the H-decorated V_O near the interface of SiO2 on the polar faces of 4H-polytype SiC (depth 3.1 Å from interface 1 into amorphous SiO2, 4H-SiC Si face (0001)) was studied in HSE06 (remark: one site in one model; the passivant doesn't stay bonded at the defect), where its net spin moment (charge state +3) equals 0.00 μB, its length of the H atom's shortest bond, to O (charge state +3) equals 0.970 Å and its intrinsic atomic orbital (IAO) charge of the H atom (charge state +3) equals 0.41 e.